Simulation summary

| Compound | Space group | System | Functional | Remark | Result |
|---|---|---|---|---|---|
| wurtzite GaN | P63mc | Si on Ga's site next to interstitial H, net spin 1 μB at charge +1 and 0 μB at charge 0 | DD-r2SCAN | one charge is never the lowest (negative U); the pair isn't bound at some charges; such barriers missed their lab check, and real ones can be far lower | classical thermal barrier for electron capture from the 1D configuration-coordinate model, starting charge state +1 0.16 eV; ΔEb for e⁻ capture (Marcus), initial charge state +1 0.16 eV; Marcus hole-capture barrier, q = 0 0.02 eV |
| bixbyite In2O3 | Ia-3 | complex of In-site Mo and an In vacancy, on the In site with 6 O neighbours at a mean 2.19 Å and the In site with 6 O neighbours at a mean 2.19 Å, net spin 0 μB at charge +2 and 1 μB at charge +1, in a metastable form at charge +1 | hybrid DFT (HSE06) | one charge is never the lowest (negative U); the host also self-traps holes; such barriers missed their lab check, and real ones can be far lower | hole capture barrier Eb (classical, CCD, initial charge state q = +1) 0.37 eV |
| monoclinic Ga2O3 | - | Ga-site K, on the Ga site with 4 O neighbours at a mean 1.84 Å, net spin 4 μB at charge +2 and 3 μB at charge +1, in a metastable form at charge +1 | hybrid DFT (HSE06) | the same atoms are lower as another defect; the spin is unsure; the host also self-traps holes; such barriers missed their lab check, and real ones can be far lower | hole capture barrier Eb (classical, CCD, initial charge state q = +1) 0.14 eV |
| α-Al2O3 | - | complex of Al-site Mg and the H interstitial, net spin 1 μB at charge +1 and 0 μB at charge 0, in a metastable form at charge +1 | HISS | one charge is never the lowest (negative U); such barriers missed their lab check, and real ones can be far lower | hole capture barrier Eb (classical, CCD, initial charge state q = 0) 0.13 eV |
| HfZrO4 | Pc | Y on Zr's site next to interstitial H, net spin 1 μB at charge -1 and 0 μB at charge -2, in a metastable form at charge -1 | DFT (r2SCAN) | one charge is never the lowest (negative U); the host also self-traps holes; from an extrapolated curve; such barriers missed their lab check, and real ones can be far lower | hole capture barrier Eb (classical, CCD, initial charge state q = -2) 0.01 eV |